We ran GGA-PBE on tetragonal PdPtW6 (P4/mmm) and found that its formation energy per atom is 0.1 eV atom⁻¹.
We ran GGA-PBEsol on tetragonal Ni5PtMn2 (P4/mmm) and found that its formation energy per atom is -0.1 eV atom⁻¹.
When orthorhombic AlGa2AsSb2 (Imm2) is calculated with GGA-PBE, the formation energy per atom is -0.2 eV atom⁻¹.
We ran revPBE on trigonal MgSiN2 (P3m1) and found that its formation energy per atom is -0.7 eV atom⁻¹.
We ran r2SCAN+D3(BJ) on hexagonal InBNAs (P-6m2) and found that its formation energy per atom is 0.4 eV atom⁻¹.
When orthorhombic SnInPd3Ni3 (Pmm2) is calculated with r²SCAN, the formation energy per atom is 0.1 eV atom⁻¹.
We ran GGA-PBE on GdFeGa2 (Cmmm) and found that its formation energy per atom is -0.4 eV atom⁻¹.
We ran GGA-PBEsol on monoclinic VP2 (C2/m) and found that its formation energy per atom is -0.7 eV atom⁻¹.
When orthorhombic Nb7ZrN8 (Cmmm) is calculated with WC, the formation energy per atom is -1.5 eV atom⁻¹.
We ran PET-MAD-S 1.6 (machine-learned potential) on rhombohedral Sn2C3 (R3m) (remark: doubtful: it includes the strain energy of another functional's geometry) and found that its formation energy per atom is 1.3 eV atom⁻¹.
We ran r²SCAN on MoTaCSi (R3m) and found that its formation energy per atom is -0.2 eV atom⁻¹.
When Ru3Rh (Pmm2) is calculated with PET-OMat-S (machine-learned potential), the formation energy per atom is 0.0 eV atom⁻¹.
When trigonal Al3B3N5As (P3m1) is calculated with rev-vdW-DF2, the formation energy per atom is -0.3 eV atom⁻¹.
When orthorhombic Zn2MgSe3 (Pmm2) is calculated with r²SCAN, the formation energy per atom is -1.0 eV atom⁻¹.
When cubic Al13Cr4Ge4 (F-43m) is calculated with GGA-PBE, the formation energy per atom is -0.1 eV atom⁻¹.
When tetragonal CoIrSi4 (P4/mmm) is calculated with GGA-PBE, the formation energy per atom is -0.5 eV atom⁻¹.
When orthorhombic In6P5As (Pmm2) is calculated with GGA-PBEsol (remark: doubtful: it includes the strain energy of another functional's geometry), the formation energy per atom is -0.2 eV atom⁻¹.
When cubic PbAg2Li (Fm-3m) is calculated with GGA-PBE, the formation energy per atom is -0.1 eV atom⁻¹.
We ran GGA-PBEsol on FeLa2BiO6 (R-3) and found that its formation energy per atom is -2.3 eV atom⁻¹.
When orthorhombic ReMo2WS8 (Pmm2) is calculated with optB88-vdW (remark: doubtful: it includes the strain energy of another functional's geometry), the formation energy per atom is -0.9 eV atom⁻¹.
In experiments on TiPbO3 (macedonite, P4mm), the formation enthalpy is -1198.7 kJ/mol (298.15 K). We ran GGA-PBEsol on PX-phase TiPbO3 and found that its formation energy per atom is -2.4 eV atom⁻¹.
We ran LDA on orthorhombic NbScSr2O6 (Pmm2) (remark: doubtful: it includes the strain energy of another functional's geometry) and found that its formation energy per atom is -3.5 eV atom⁻¹.
We ran GGA-PBEsol on rhombohedral Zn4SnO5 (R3m) and found that its formation energy per atom is -1.4 eV atom⁻¹.
When tetragonal ordered GaP0.2Sb0.8 (I-4) is calculated with PBEsol+D3, the formation energy per atom is -0.2 eV atom⁻¹.
When trigonal NbSiC2 (P3m1) is calculated with PET-OMat-S (machine-learned potential), the formation energy per atom is 0.1 eV atom⁻¹.
We ran WC on SrTl (Pm-3m) and found that its formation energy per atom is -0.6 eV atom⁻¹.
When tetragonal CoSrSO2 (P4/mmm) is calculated with GGA-PBEsol (remark: doubtful: it includes the strain energy of another functional's geometry), the formation energy per atom is -1.2 eV atom⁻¹.
When trigonal GaBiSe2Te (P3m1) is calculated with PBEsol+D3(BJ) (remark: doubtful: it includes the strain energy of another functional's geometry), the formation energy per atom is -0.3 eV atom⁻¹.
When tetragonal BiTlOSe (P4/mmm) is calculated with GGA-PBE, the formation energy per atom is -0.2 eV atom⁻¹.
When cubic Al6Cd4O12S (I-43m) is calculated with AM05, the formation energy per atom is -2.3 eV atom⁻¹.
We ran PBE+D3 on Ag3AuCu2Sn2 (Pm) (remark: doubtful: it includes the strain energy of another functional's geometry) and found that its formation energy per atom is -0.1 eV atom⁻¹.
We ran GGA-PBEsol on orthorhombic Cr2OSI2 (Pmm2) (remark: doubtful: it includes the strain energy of another functional's geometry) and found that its formation energy per atom is -0.9 eV atom⁻¹.